First-principles data

Sc₆Au₅Ag, (010)-oriented slab, roughly 7 Å in thickness, a {110} face of the cubic parent, outermost gold substituted with copper | HSE | theoretical E_g 0.00 eV
Cu₂In₂TeS₃ [C2] | GGA-PBEsol | ΔH_f -0.42 eV per atom